BaAgPO4 (space group P-42c) was studied in DFT-PBEsol, where its hole effective mass (harmonic mean over directions) equals 1.952 m_0, its median photon energy of the optical transitions equals 9.677 eV and its relative energy E_rel (reference: I-4 ordering) equals 56.20 meV per atom.
Within PBEsol+SOC, MgZnPbTiO6 (space group R3, No. 146) is found to have a hole effective mass (harmonic mean over directions) of 1.666 m_0.